Calculated properties

## ordered WSe₁.₅Te₀.₅ [#156], P3m1 ordered phase, 24% dissimilar pairs
PET-OMAD-S+D3(BJ) (machine-learned potential) results
ΔE relative to the P3m1 ordered structure (6% unlike pairs): -0.582 meV per atom

## ordered MoSe₁.₅Te₀.₅ [#164], P3̄m1 ordered phase, 24% dissimilar pairs
LDA (VWN) results
remark: doubtful: it includes the strain energy of another functional's geometry
ΔE relative to the P3m1 ordered structure (6% unlike pairs): 1.045 meV per atom